First-principles data

- InPd9Y2 in P4/mmm: r2SCAN meta-GGA formation energy -0.75 eV/atom
- GeSc2Te in P6_3/mmc: r2SCAN meta-GGA ε_2^inter(3 eV) 12, ε_2^inter(5 eV) 8.8
- Cs2Po4RbTa in I-42m: r²SCAN+rVV10 ab-plane effective electron mass 0.81 m_e, electron mass parallel to the c-axis 1.2 m_e
- BiO9Pa2Rb3 in P-3m1: r2SCAN meta-GGA NN Bi–O separation 2.13 Å, NN Pa–O separation 2.17 Å, NN Rb–O separation 3.04 Å